Computed values

## hafnium oxide (No. 29), Y-Zr pair (YHf–ZrHf), charge +1, spin 1, about C1 symmetry, nucleus: O with 2 Hf at 2.02 to 2.12 Å and 1 Y at 2.42 Å, 2.34 Å from the atom with the most spin
r2SCAN on HSE06 geometries results
remark: the electron may be partly the host's own
electric quadrupole interaction constant eQV_zz/h of O-17: -5.72 MHz
site spin magnetisation (Voronoi-cell integration): 0.366 electrons

## magnesium oxide (No. 225), B-Ti pair (BMg–TiMg), charge 0, spin 3/2, about C1 symmetry, nucleus: O with 5 Mg at 1.96 to 2.05 Å, 4.81 Å from the atom with the most spin
r2SCAN on HSE06 geometries results
remark: a state with opposed spins is lower; the ground state is unsure
electric quadrupole interaction constant eQV_zz/h of O-17: 1.55 MHz
site spin magnetisation (Voronoi-cell integration): 0.042 electrons

## corundum (alumina), Zn-vacancy pair (ZnAl–VO), charge +2, spin 1/2, about C1 symmetry, nucleus: O with 4 Al at 1.86 to 1.98 Å, 2.69 Å from the atom with the most spin, mean of 2 alike
r2SCAN on HSE06 geometries results
electric quadrupole interaction constant eQV_zz/h of O-17: 1.67 MHz
site spin magnetisation (Voronoi-cell integration): 0.031 electrons

## m-zirconia, Sr-vacancy pair (SrZr–VO), charge -1, spin 1/2, on the O site with 3 Zr at a mean 2.09 Å, about C1 symmetry, nucleus: O with 3 Zr at 2.07 to 2.15 Å, 2.15 Å from the atom with the most spin
DD-PBE0 on HSE06 geometries results
remark: the sign means little, as η is near 1
electric quadrupole interaction constant eQV_zz/h of O-17: 0.81 MHz

## C-type yttrium oxide, substitutional Bi on the Y site (BiY), charge +1, spin 1/2, on the Y site with 6 O at a mean 2.28 Å, about S6 symmetry, nucleus: O with 4 Y at 2.24 to 2.33 Å, 4.7 Å from the atom with the most spin, mean of 6 alike
r2SCAN on HSE06 geometries results
remark: this charge is never the stable one
electric quadrupole interaction constant eQV_zz/h of O-17: -0.90 MHz
site spin magnetisation (Voronoi-cell integration): 0.006 electrons

## hafnium silicate (No. 141), La-Y pair (LaHf–YHf), charge 0, spin 1, about C1 symmetry, nucleus: O with 1 Si at 1.66 Å and 2 Hf at 2.18 to 2.29 Å, 2.26 Å from the atom with the most spin
r2SCAN on HSE06 geometries results
remark: the defect's images may have set the spin's place
electric quadrupole interaction constant eQV_zz/h of O-17: 3.73 MHz
site spin magnetisation (Voronoi-cell integration): 0.317 electrons

## HZO (No. 7), substitutional Cr on the Hf site (CrHf), polar orthorhombic phase, Hf and Zr in alternate (001) planes, charge -1, spin 3/2, about C1 symmetry, nucleus: O with 1 Cr at 2.05 Å, 1 Zr at 2.12 Å and 1 Hf at 2.13 Å, 2.05 Å from the atom with the most spin
PBEsol on HSE06 geometries results
remark: the sign means little, as η is near 1
electric quadrupole interaction constant eQV_zz/h of O-17: -2.39 MHz

## alpha-quartz silica (No. 154), C-Zr pair (CSi–ZrSi), charge +1, spin 1/2, about C1 symmetry, nucleus: O with 2 Si at 1.60 to 1.63 Å, 2.52 Å from the atom with the most spin
r2SCAN on HSE06 geometries results
electric quadrupole interaction constant eQV_zz/h of O-17: -4.57 MHz
site spin magnetisation (Voronoi-cell integration): 0.081 electrons

## rutile germanium dioxide (No. 136), substitutional Co on the Ge site (CoGe), charge 0, spin 1/2, about D2h symmetry, nucleus: O with 3 Ge at 1.87 to 1.94 Å, 4.3 Å from the atom with the most spin, mean of 2 alike
r2SCAN on HSE06 geometries results
electric quadrupole interaction constant eQV_zz/h of O-17: 8.07 MHz
site spin magnetisation (Voronoi-cell integration): -0.002 electrons